Calculated properties

compound & system & functional & result \\
\hline
substitutional Nb at the Pt site 1.0 Å below the Si-terminated PtSi(011) surface & c > a > b cell setting & rev-vdW-DF2 & perpendicular height of niobium measured from the outermost atoms of the clean surface -0.54 Å; displacement Δr of Nb from its nominal lattice site 0.44 Å; distance from the niobium atom to its nearest silicon neighbor 2.50 Å; distance from the niobium atom to its nearest platinum neighbor 2.89 Å; QTAIM charge of Nb 0.90 e; largest host-lattice atomic displacement u$_{max}$ 0.21 Å \\
Nb in place of one Pd atom 4.5 Å below the Pd(111) surface & - & rev-vdW-DF2 & perpendicular height of niobium measured from the outermost atoms of the clean surface -4.48 Å; displacement Δr of Nb from its nominal lattice site 0.03 Å; distance from the niobium atom to its nearest palladium neighbor 2.71 Å; QTAIM charge of Nb 1.50 e; largest host-lattice atomic displacement u$_{max}$ 0.03 Å \\
substitutional Nb atom in the top layer of Ru(0001) & - & rev-vdW-DF2 & perpendicular height of niobium measured from the outermost atoms of the clean surface 0.13 Å; displacement Δr of Nb from its nominal lattice site 0.13 Å; distance from the niobium atom to its nearest ruthenium neighbor 2.67 Å; QTAIM charge of Nb 1.05 e; largest host-lattice atomic displacement u$_{max}$ 0.04 Å \\